Computed values

1. half-Heusler MgPdSb (space group No. 216), relaxed using the r2SCAN functional: LAK + Boltzmann transport with a constant mean free path (remark: not checked against measurements) orbital magnetoresistance with the field perpendicular to the current (three-axis average, field × mean free path = 100 T nm) 0.68 %, orbital magnetoresistance with the field perpendicular to the current (three-axis average, field × mean free path = 1000 T nm) 20 %, orbital LMR at B × MFP = 100 T nm (mean of three axes) 0.77 %, orbital LMR at B × MFP = 1000 T nm (mean of three axes) 18 %
2. gas-phase ligand-exchange reaction MoCl4 + SiH(CH3)3 → MoHCl3 + SiCl(CH3)3: PBE0-D3(BJ)//ωB97X-D3(BJ) (remark: not checked against measurements) ΔH of reaction at 298 K -7.5 kJ mol⁻¹
3. W(110) with 0.9 Br per nm² on its terrace, etch step *WBr + *Br → WBr2(g) (the W is an adatom, and takes Br from the terrace), 1.13 nm² cell: transition-state theory on r2SCAN+rVV10 (remark: not checked against measurements; a higher saddle may lie on the way; the initial surface has a lower form; the products lie above the transition state) log10(k [s⁻¹]) of the activated step at 25 °C 6.7, log10(k [s⁻¹]) of the activated step at 250 °C 9.3, log10(k [s⁻¹]) of the activated step at 600 °C 10.6
4. gas-phase dissociation SiMe2Br⁺ → SiMe2⁺ + Br: ωB97M-V//ωB97X-D3(BJ) (remark: not checked against measurements) ΔE of dissociation at 0 K 4.11 eV
5. interstitial H in amorphous In-Ga-Zn oxide (In:Ga:Zn = 10:1:1), 177-atom sample no. 2, Fermi level at the conduction band minimum, against ½H2: HSE (remark: a learned potential made the glass; not checked against measurements) ΔEf of the most stable configuration among the sites, q = +1 -1.79 eV, minimum formation energy across sites in the -1 charge state, excluding non-hydride configurations at -1 0.75 eV
6. orthorhombic yttrium monosilicide (YSi) (space group No. 63), Si self-interstitial, lowest-energy non-dumbbell interstitial found, in an open site: r²SCAN defect relaxation volume (96-site supercell) 20.1 Å^3, QTAIM charge of the Si interstitial atom -1.13 e
7. gas-phase dissociation WO(OMe)2⁺ → W(OMe)2 + O⁺: ωB97M-V//ωB97X-D3(BJ) (remark: not checked against measurements; a ground state's spin is unsure) ΔE of dissociation at 0 K 13.68 eV
8. H–N bond cleavage in adsorbed NH, leaving H* and N*, on CoAl(110) with mixed Al/Co termination: harmonic transition-state theory on rev-vdW-DF2 (remark: this method missed its lab check on barriers) log10 of the forward rate constant in s⁻¹ at 200 °C 0.3, log10 of the forward rate constant in s⁻¹ at 300 °C 2.6, log10 of the forward rate constant in s⁻¹ at 400 °C 4.3, log10 of the reverse rate coefficient in s⁻¹ per surface site at 300 °C, for unit coverages of the reacting species -0.2
9. gas-phase reaction AlEt2Cl → AlHEtCl + C2H4: transition-state theory on PBE0-D3(BJ) (remark: not checked against measurements; the saddle lies below the separated products) log10 of the high-pressure-limit rate constant in s⁻¹ at 200 °C -2.2, log10 of the high-pressure-limit rate constant in s⁻¹ at 300 °C 0.5, log10 of the high-pressure-limit rate constant in s⁻¹ at 400 °C 2.4
10. a-Si3N4 with an areal density of 4.3 per nm² for NH2 and 4.3 per nm² for NH, reaction [C5H7O2]* + Ru(chd)(CO)3 → [C5H7O2]Ru(chd)(CO)2* + CO (Ru(chd)(CO)3 = tricarbonyl(1,3-cyclohexadiene)ruthenium) at a full inhibitor layer of acetylacetone (enol) (bound by Hacac + NH2* → C5H7O2* + NH3; 3.4 per nm²), 1.16 nm² surface unit cell, gas-phase pressure of 10 Pa: transition-state theory on HSE06-D3(BJ)//r2SCAN+rVV10 (remark: not checked against measurements; its edge-sharing tetrahedra may be unusually reactive; no saddle was found; one patch of a glass that a learned potential made; the products lie above the transition state; the slab has a lower form; with estimated vibrations) log10 of the reaction probability at 250 °C -11.6
11. gas-phase protolytic ligand exchange between TiBr4 and (CH3)3CNH2 forming Ti((CH3)3CNH)Br3 and HBr: ωB97M-V//ωB97X-D3(BJ) (remark: this method missed its lab check on activation energies) activation enthalpy at 298 K relative to the separated reactants on the singlet surface 50.0 kJ mol⁻¹
12. low-density a-InGaZnO4 model with ρ = 4.75 g·cm⁻³, In atom (bonded to 4 O at 2.05 to 2.10 Å), undefected host, quenched structure no. 8: r²SCAN (remark: such values missed their lab check, which had only other elements; a learned potential made the glass; the sign means little, as η is near 1) ¹¹⁵In quadrupolar coupling constant C_Q 130 MHz, ηQ 0.99
13. cubic perovskite strontium titanate, interstitial N: r²SCAN (remark: the spin is unsure; a lower state may be missing) number of unpaired electrons in the +3 charge state 0.0, number of unpaired electrons in the +2 charge state 1, number of unpaired electrons in the +1 charge state 0.0, number of unpaired electrons in the 0 charge state 1, number of unpaired electrons in the -1 charge state 0.0
14. rock-salt zirconium nitride, Zr-site Cr: GGA-PBEsol (remark: not checked against measurements) ΔE^f (hydrostatic, ΔV/V0 = -1.5%) -143 meV, ΔE^f (hydrostatic, ΔV/V0 = +1.5%) 133 meV, change in defect formation energy at -2% biaxial strain in the (001) plane -352 meV, ΔEf at -1% strain under uniaxial stress along [100] -69 meV, ΔEf at +1% strain under uniaxial stress along [100] 56 meV
15. H solute atom in the [001]-tilt Σ5 (210) symmetric grain boundary of bcc Mo, areal solute density 1/0.89 nm⁻²: RPBE (remark: only its sign in r2SCAN was checked against measurements) Rice-Wang change in work of separation per solute atom, solute left in its as-cleaved position (negative if embrittling) -0.54 eV
16. gas-phase dissociation 2-C4F6 → CF3CCCF2 + F, parent molecule: hexafluoro-2-butyne: r2SCAN-D4//ωB97X-D3(BJ) (remark: not checked against measurements) energy required to break the bond at T = 0 K 4.63 eV